Computed values

Within r2SCAN, a Zn atom (bonded to 5 O; 3.07 Å from the defect) at interstitial H (charge +1; as a hydroxyl; nearest metals Zn at 2.3 Å, In at 2.5 Å, Zn at 2.6 Å, Ga at 2.6 Å and Zn at 2.8 Å) in a-InGaZnO4 (remark: such values missed their lab check; a learned potential made the glass; the sign means little, as η is near 1) is found to have a quadrupole coupling C_Q of ⁶⁷Zn of -17.0 MHz and a field-gradient asymmetry η of 0.97.